Calculated properties

When MgCdZnO₃ in P2₁/m, monoclinic is calculated with DFT (r2SCAN), the E_f is -1.9 eV atom⁻¹.
We ran r²SCAN+U on manganese tetrafluoride in Cmce, orthorhombic and found that its atomic volume is 12 Å3/atom.
When SrTiO in P2/c, monoclinic is calculated with DFT (r2SCAN), the maximum on-site magnetic moment is 0.68 μB, the magnetization is 0.00 T, the abs(P(EF)) is 0.00 % and the energy gain of the FM state over the most stable alternative spin configuration is -18 meV per magnetic atom.
We ran r²SCAN+rVV10 on LaCuSiTe4 in Pnn2 and found that its total magnetic moment per atom is 0.0 Bohr magnetons per atom.
When K3Mg3Co5Te4O24 in P312 (no spin) is calculated with r²SCAN+rVV10, the D_calc is 4.04 g/cm^3 and the cohesive energy per atom is 4.49 eV atom⁻¹.
When K4FeTe3 in Cmc21 is calculated with DFT (r2SCAN), the theoretical Eg^dir is 0.84 eV.
When Co₂Ti₄N₃ in P4/mmm, tetragonal is calculated with anisotropic Eliashberg theory in PBEsol, the superconducting critical temperature Tc (anisotropic Migdal–Eliashberg) is 1.9 K.
We ran r²SCAN+rVV10 on AgAuS in P2₁/m, monoclinic and found that its total magnetic moment per atom is 0.0 Bohr magnetons per atom.
We ran DFT (r2SCAN) on YNbF6 in R-3m and found that its atomic volume is 17 Å3/atom.
We ran PBEsol+DMFT at 600 K with a fixed double counting on Mn₃Hg in P4̄m2, tetragonal (double counting: fixed, kelvin: 600) and found that its smaller of the magnetic-ion shares of the valence and conduction band edge states in DMFT, taken as 0 when no gap exists or a wide band sets it is 0.00 % and its DMFT lasting moment m averaged over the Mn sites is 3.70 μB.
When NiTi₆N₇ in P2₁/m, monoclinic is calculated with DFT (r2SCAN), the theoretical bandgap is 0.0 eV.
When CoPd₁₇Ge₃Si₆ in Amm2, orthorhombic is calculated with DFT (r2SCAN), the maximum on-site magnetic moment is 1.96 μB and the abs(P(EF)) is 0.00 %.
When Ba₂MgC₆O₆N₆ in R3̄, rhombohedral is calculated with diffusion Monte Carlo on cohesion (with LDA's fixed nodes, against r²SCAN), the DMC correction to the cohesive energy is -0.08 eV atom⁻¹.
When TaN (P-62m) is measured, the band gap is 0 eV (ε, hexagonal, a metal, no gap). We ran DFT (r2SCAN) on tantalum nitride in P6̄2m, hexagonal and found that its theoretical bandgap is 0.0 eV.
When Ti₄Mn₅NiGe₂ in Amm2, orthorhombic is calculated with DFT (r2SCAN), the E_f is -0.4 eV atom⁻¹.
We ran DFT (r2SCAN) on CaIr₃ in R3̄m, rhombohedral and found that its D_calc is 14.59 g/cm^3, its ΔE vs. competing phases is 92 meV atom⁻¹, its cohesive energy per atom is 6.18 eV atom⁻¹ and its DOS(EF) is 1.04 per eV per atom.